Calculated properties

[scalar-relativistic LDA] an isolated pair of neutral He and Si atoms, lowest electronic state found, relative to the separate atoms (remark: not checked against measurements): two-body interaction energy at 2 Å separation = -0.002 eV, two-body interaction energy at 2.2 Å separation = -0.057 eV, two-body interaction energy at 2.4 Å separation = -0.070 eV, two-body interaction energy at 2.6 Å separation = -0.064 eV
[scalar-relativistic ωB97M-V] pair of neutral F and Cl atoms in vacuum, pair energy minus the sum of the isolated-atom energies, lowest state found (remark: not checked against measurements): two-body interaction energy at 0.8 Å separation = 73.51 eV, two-body interaction energy at 0.9 Å separation = 39.74 eV, two-body interaction energy at 1 Å separation = 20.71 eV, two-body interaction energy at 1.1 Å separation = 9.879 eV, two-body interaction energy at 1.2 Å separation = 3.709 eV, two-body interaction energy at 1.3 Å separation = 0.255 eV
[scalar-relativistic MP2] pair of neutral F and Ru atoms in vacuum, pair energy minus the sum of the isolated-atom energies, lowest state found (remark: not checked against measurements; less sure, as one determinant describes the pair poorly): two-body interaction energy at 1.6 Å separation = -2.966 eV
[scalar-relativistic LDA] an isolated pair of neutral Ir and Bi atoms, lowest electronic state found, relative to the separate atoms (remark: not checked against measurements): two-body interaction energy at 1 Å separation = 380.8 eV, two-body interaction energy at 1.1 Å separation = 242.6 eV
[scalar-relativistic Hartree-Fock] pair of neutral Mg and Sc atoms in vacuum, pair energy minus the sum of the isolated-atom energies, lowest state found (remark: not checked against measurements): two-body interaction energy at 0.15 Å separation = 9032.6 eV, two-body interaction energy at 0.2 Å separation = 5189.0 eV, two-body interaction energy at 0.25 Å separation = 3255.6 eV, two-body interaction energy at 0.3 Å separation = 2206.0 eV, two-body interaction energy at 0.35 Å separation = 1586.1 eV, two-body interaction energy at 0.4 Å separation = 1140.5 eV
[scalar-relativistic CCSD(T)] pair of neutral N and Y atoms in vacuum, pair energy minus the sum of the isolated-atom energies, lowest state found (remark: not checked against measurements): two-body interaction energy at 0.45 Å separation = 793.9 eV, two-body interaction energy at 0.5 Å separation = 590.8 eV, two-body interaction energy at 0.6 Å separation = 344.6 eV, two-body interaction energy at 0.7 Å separation = 204.0 eV, two-body interaction energy at 0.8 Å separation = 118.9 eV, two-body interaction energy at 0.9 Å separation = 68.27 eV
[scalar-relativistic PBE0] an isolated pair of neutral Ne and S atoms, lowest electronic state found, relative to the separate atoms (remark: not checked against measurements): two-body interaction energy at 2.4 Å separation = 0.276 eV, two-body interaction energy at 2.6 Å separation = 0.124 eV, two-body interaction energy at 2.8 Å separation = 0.052 eV
[scalar-relativistic ωB97M-V] an isolated pair of neutral N and Ar atoms, lowest electronic state found, relative to the separate atoms (remark: not checked against measurements): two-body interaction energy at 1.4 Å separation = 5.193 eV, two-body interaction energy at 1.5 Å separation = 4.097 eV, two-body interaction energy at 1.6 Å separation = 3.435 eV, two-body interaction energy at 1.8 Å separation = 2.796 eV, two-body interaction energy at 2 Å separation = 1.628 eV, two-body interaction energy at 2.2 Å separation = 0.825 eV
[scalar-relativistic LDA] an isolated pair of neutral Ni and I atoms, lowest electronic state found, relative to the separate atoms (remark: not checked against measurements): two-body interaction energy at 0.3 Å separation = 9078.0 eV, two-body interaction energy at 0.35 Å separation = 6097.4 eV, two-body interaction energy at 0.4 Å separation = 4276.2 eV, two-body interaction energy at 0.45 Å separation = 3047.8 eV, two-body interaction energy at 0.5 Å separation = 2168.6 eV, two-body interaction energy at 0.6 Å separation = 1167.3 eV
[scalar-relativistic PBE0] an isolated pair of neutral Kr and Ba atoms, lowest electronic state found, relative to the separate atoms (remark: not checked against measurements): two-body interaction energy at 2.4 Å separation = 2.585 eV, two-body interaction energy at 2.6 Å separation = 1.350 eV, two-body interaction energy at 2.8 Å separation = 0.731 eV, two-body interaction energy at 3 Å separation = 0.425 eV, two-body interaction energy at 3.25 Å separation = 0.242 eV, two-body interaction energy at 3.5 Å separation = 0.151 eV
[scalar-relativistic LDA] pair of neutral Ni and Os atoms in vacuum, pair energy minus the sum of the isolated-atom energies, lowest state found (remark: not checked against measurements; lacks spin-orbit coupling, which matters here): two-body interaction energy at 1 Å separation = 137.5 eV, two-body interaction energy at 1.1 Å separation = 80.55 eV, two-body interaction energy at 1.2 Å separation = 46.57 eV, two-body interaction energy at 1.3 Å separation = 26.14 eV, two-body interaction energy at 1.4 Å separation = 13.83 eV, two-body interaction energy at 1.5 Å separation = 6.385 eV
[scalar-relativistic ωB97M-V] pair of neutral H and As atoms in vacuum, pair energy minus the sum of the isolated-atom energies, lowest state found (remark: not checked against measurements): two-body interaction energy at 0.05 Å separation = 6443.2 eV, two-body interaction energy at 0.07 Å separation = 4043.2 eV, two-body interaction energy at 0.1 Å separation = 2376.2 eV, two-body interaction energy at 0.125 Å separation = 1662.7 eV, two-body interaction energy at 0.15 Å separation = 1215.4 eV, two-body interaction energy at 0.2 Å separation = 699.5 eV